According to PBEsol ΔSCF on r2SCAN+rVV10 geometries, a surface Al atom (bonded to F and 4 O, and to Br of the adsorbate; 1.8 Å below the adsorbate-free surface's top heavy atom) beside intact adsorbed HBr on amorphous Al2O3 surface at a coverage of 7.2 F atoms per nm² (adsorbate coverage of 0.90 per nm²) (remark: its lab check passed, but had no case like this; one small patch, and a learned potential made the glass; the surface is metastable, as it has a lower form; a bond of the surface opens) has a binding energy offset of the aluminum 2p3/2 photoemission peak from the substrate's own peak of 0.58 eV.